OH/H2O-terminated GaN(0001) (3:1, one ligand on every top Ga) after HF adsorption at 7.6 nm⁻², removal of one surface atom as GaF3(g), 1.05 nm² cell; RPBE//r²SCAN+rVV10 (remark: not checked against measurements; a rebuilt layer, which a real surface needn't reach; an upper bound; the polar slab has an unscreened field; the starting surface has a lower form); removal energy (at the easiest site found, with any ligands taken from the surface) 1.93 eV
acac* + O* → CH3C(O)CHC(CH2)O* + OH* on the Mo(111) surface, acac: acetylacetonate; harmonic transition-state theory on rev-vdW-DF2 (remark: this method missed its lab check on barriers); log10 of the forward rate constant in s⁻¹ (200 °C, per site at unit coverages) 5.5; log10 of the forward rate constant in s⁻¹ (300 °C, per site at unit coverages) 6.7; log10 of the forward rate constant in s⁻¹ (400 °C, per site at unit coverages) 7.5; log10 of the backward rate constant in s⁻¹ (300 °C, per site at unit coverages) 8.6
near-interface oxygen vacancy in a-SiO2/a-InGaZnO4, structural model 2, 3.4 Å into the amorphous InGaZnO4 from interface 2, total charge 0, reaction: the O vacancy + H2 → 2 H on its cations; r2SCAN (remark: one path at one site in one model; not checked against measurements); forward barrier 0.54 eV; reverse barrier 0.84 eV; reaction energy (final less initial state) -0.30 eV
CuAl2 in I4/mcm, #140, P at a vacancy trap on the Cu sublattice, P next to 2 Cu and 8 Al; r2SCAN; vibrational energy ħω of P in the fixed host (lowest of three modes) 20 meV; vibrational energy ħω of P in the fixed host (middle of three modes) 20 meV; vibrational energy ħω of P in the fixed host (highest of three modes) 32 meV
polar orthorhombic (Pca21) ZrO2 with Ti on 6.25% of the cation sites, (001) film at +1% biaxial strain, one quasi-random Zr30Ti2O64 cell, uniform polarization reversal through the tetragonal structure; r²SCAN+rVV10 (remark: not checked against measurements; the tetragonal structure is distorted); switching barrier 26.6 meV per formula unit; energy of the reversed state relative to the start, with the dopants left in place 3.2 meV per formula unit; spontaneous polarization (half the charge switched along c) 47.2 μC/cm²
perovskite-phase SrTiO3, (110) film clamped to the lattice of BaSnO3, space group Cc, pseudocubic axes a ≤ b; LDA (remark: the same calculation in r2SCAN+rVV10 missed its lab check; the cell is polar, so this may be a frozen ferroelectric's response; r2SCAN+rVV10 missed a lab check of how strain shifts anatase's soft mode; omits the quantum motion that keeps real SrTiO3 non-polar); soft-mode frequency along a 95 cm-1; soft-mode frequency along b 95 cm-1; soft-mode frequency along c 95 cm-1; soft-mode share of the ionic permittivity along a 0.27; soft-mode share of the ionic permittivity along b 0.27; soft-mode share of the ionic permittivity along c 0.39
β-Si3N4(0001) with 6.0 NH2 and 6.0 NH per nm², reaction N-MoCl4* + N2H4 → N-MoCl3(NHNH2)* + HCl (co-reactant's ligand exchange; following N-H* + MoCl5 → N-MoCl4* + HCl; the grafted Mo is bonded to one N of the surface; one surface proton has also moved), 1.50 nm² cell; r²SCAN+rVV10 (remark: this method missed its lab check on barriers; a lower path may exist; the saddle may be that of another motion); activation barrier (from the adsorbed state) 1.20 eV; transition-state energy (relative to the separated reactants) 0.16 eV; reverse barrier (from an intermediate) 0.72 eV; overall barrier (largest rise from any state to a later one, desorption included) 1.59 eV
beta-Ga2O3 in C2/m, #12, C atom occupying an O lattice site (CO), on the O site with 3 Ga neighbours at a mean 1.87 Å, net spin 1 μB at charge +5 and 0 μB at charge +4; HISS (remark: it has rearranged away from the named sites; the same atoms are lower as another defect; an unsure charge correction; such values missed their lab check); relaxation energy (charge +5, from the geometry of charge +4) 1.58 eV; relaxation energy (charge +4, from the geometry of charge +5) 2.49 eV
pristine Ru(0001), (1-ethyl-1,4-cyclohexadiene)(ethylbenzene)ruthenium adsorbed on a full inhibitor layer of pyridine (bound by pyridine → pyridine*; 2.5 per nm²), 1.57 nm² cell, gas at 10 Pa; transition-state theory on optB88-vdW//r²SCAN+rVV10 (remark: not checked against measurements; with estimated vibrations); log10 of the equilibrium fractional coverage by the intact molecule, ignoring reactions (250 °C) -4.4
freestanding (111)-oriented Hf0.5Zr0.5O2 thin film 5 cation layers thick, cut from the ferroelectric orthorhombic Pca2_1 phase, polar axis c, Hf and Zr in alternate planes, with 1 NH3 taken up on each face per 45 Å² cell; one-shot HSE06 on r²SCAN+rVV10 orbitals and geometries (remark: not checked against measurements); energy of the crystal that it was cut from relative to the bulk monoclinic (P21/c) phase 66.1 meV per cation
dissociation of adsorbed CH3N(CH2)CH3 into CH3N(CH)CH3* and H* on Al-terminated Al3Ti(110); harmonic transition-state theory on rev-vdW-DF2 (remark: this method missed its lab check on barriers); log10 of the forward rate constant in s⁻¹ (200 °C) 4.5; log10 of the forward rate constant in s⁻¹ (300 °C) 6.0; log10 of the forward rate constant in s⁻¹ (400 °C) 7.1; log10 of the backward rate constant in s⁻¹ (300 °C, per site at unit coverages) 10.1
gas-phase reaction BCl2(NHtBu) → BCl2(NH2) + Me2C=CH2; PBE0-D3(BJ); magnitude of the transition state's imaginary frequency 1241 cm-1; C-H distance in the transition state (breaking bond) 1.205 Å; N-C distance in the transition state (breaking bond) 2.448 Å; N-H distance in the transition state (forming bond) 1.669 Å
rutile MgF2 in P4_2/mnm, #136, Cl atom occupying a F lattice site (ClF); r²SCAN with HSE06 band edges; zero phonon line (electron capture at charge +1) 7.83 eV; relaxation energy (electron capture at charge +1) 1.51 eV; mean phonon energy (electron capture at charge +1) 58 meV; lower bound on the Huang Rhys factor (electron capture at charge +1) 26.1; classical barrier to nonradiative capture (electron capture at charge +1) 6.59 eV; emission width at 300 K (electron capture at charge +1) 0.78 eV
a-SiO2 (4.1 OH/nm²), C atom (in C4H12N2Sn; bonded to 3 H and N; one of 4 alike) of the adsorbed product of the step O-H* + O-Sn(NMe2)3* → (O)2Sn(NMe2)2* + HNMe2 (earlier: Sn(NMe2)4 binds at O-H and loses NMe2 as HNMe2), coverage 0.69 per nm²; r²SCAN ΔSCF on r²SCAN+rVV10 geometries (remark: not checked against measurements; one small patch, and a learned potential made the glass; the surface is metastable, as it has a lower form; the product may have lower forms); core-level C 1s binding-energy shift (relative to C bonded to 3 H and N in gaseous Sn(NMe2)4) 0.67 eV; initial-state part of the C 1s shift (relative to C bonded to 3 H and N in gaseous Sn(NMe2)4) 1.11 eV; final-state (screening) part of the C 1s shift (relative to C bonded to 3 H and N in gaseous Sn(NMe2)4) -0.44 eV
4H-SiC, F atom occupying a C lattice site (FC), in its lowest form at each charge; HSE06 (remark: not checked against measurements); lowest principal value of the elastic dipole (positive if it expands the crystal) (charge +3, Fermi level at the valence band top) -1.7 eV; middle principal value of the elastic dipole (positive if it expands the crystal) (charge +3, Fermi level at the valence band top) 10.3 eV; highest principal value of the elastic dipole (positive if it expands the crystal) (charge +3, Fermi level at the valence band top) 12.3 eV
the gas-phase ion-pair formation e⁻ + ZrCpMe → ZrMe⁺ + Cp⁻ + e⁻; r²SCAN-D4//ωB97X-D3(BJ) (remark: not checked against measurements); thermochemical threshold energy at 0 K 8.92 eV
gas-phase EI fragmentation pathway PtOCl + e⁻ → PtO + Cl⁺ + 2e⁻; CCSD(T)//ωB97X-D3(BJ) (remark: not checked against measurements; some of this molecule's thresholds have a large triples correction; a ground state's spin is unsure); thermochemical threshold energy at 0 K 16.20 eV
CoAl in Pm-3m, #221, isolated [100] nanowire with a diameter of 1.27 nm, made, 32 atoms per repeat, as Al16Co16; r²SCAN on rescaled PBEsol geometries (remark: another spin state competes); density of states at the Fermi level 0.362 states/(eV atom)
t-HfO2 (space group P42/nmc) co-doped with 3.12% La and 3.12% Sc on cation sites plus 1.56% compensating V_O per O site, stress-free, one quasi-random Hf30LaScO63 cell; r²SCAN+rVV10 (remark: the tetragonal cell is distorted, and is tetragonal only on average); volume per cation site 33.30 Å³
TiN(100) (bare) versus OH-terminated a-SiO2 at 4.1 per nm², initial uptake of (2,4-dimethylpentadienyl)(ethylcyclopentadienyl)ruthenium after the inhibitor 3-hexyne (100 Pa; a full layer wherever it stays), precursor at 10 Pa; transition-state theory on r²SCAN+rVV10 (no better than guessing on published processes) (remark: this method missed its lab check on sticking probabilities; first steps on ideal surfaces, not a film's selectivity; one patch of a glass that a learned potential made; the limits are for a further step that takes 1 s or no time; the slab has a lower form; this approach missed its lab check on selectivity; uptake on SiO2 is rough; uptake on TiN(100) is rough); lower limit of log10 of the uptake rate on TiN(100) over that on SiO2 (150 °C) -55.1; upper limit of log10 of the uptake rate on TiN(100) over that on SiO2 (150 °C) -47.3
P-doped Σ7 (321)[-111] symmetric tilt grain boundary of bcc W, interstitial, 1.06 solute atoms per nm²; PBEsol + Landauer transport (remark: the same calculation in r2SCAN missed its lab check on pure metals' clean boundaries; may not be converged); specific resistance added to the clean boundary's 0.090 fΩ m²; specific resistance 1.19 fΩ m²; mean electron reflection probability 52.1 %; Landauer conductance per area 0.4377 ×10¹⁵ S/m²
m-HfO2, complex formed by an In atom occupying a Hf lattice site and a missing O atom (InHf–VO), charge +1, on the O site with 3 Hf at 2.04 to 2.14 Å, atom: O with 2 Hf at 2.00 to 2.11 Å and 1 In at 2.15 Å, 2.2 Å from the defect; PBEsol ΔSCF on r²SCAN geometries (remark: such values missed their lab check); core-level O 1s binding-energy shift (relative to the same site in the perfect crystal) 0.27 eV; core-level O 1s binding-energy shift (relative to the mean over O's sites in the perfect crystal) 0.03 eV
H-occupied O vacancy in amorphous In-Zn oxide with In:Zn = 2:1, mean over sites; HISS + transition-state theory with r²SCAN prefactors (remark: a learned potential made the glass; not checked against measurements; in r2SCAN it would probably ionise first at some sites); log10 of the lowest-barrier hop's rate per second (charge +1, H moves among the metals, at 100 °C) -4.2; log10 of the lowest-barrier hop's rate per second (charge +1, H moves among the metals, at 250 °C) 0.9; log10 of the lowest-barrier hop's rate per second (charge +1, H moves among the metals, at 400 °C) 3.7
gaseous Rh(hfac)(cod), name: (1,5-cyclooctadiene)(hexafluoroacetylacetonato)rhodium; ωB97X-D3(BJ); Hirshfeld charge on the Rh atom 0.34 e; Hirshfeld charge on the hexafluoroacetylacetonato ligand -0.34 e; Hirshfeld charge on the 1,5-cyclooctadiene ligand 0.00 e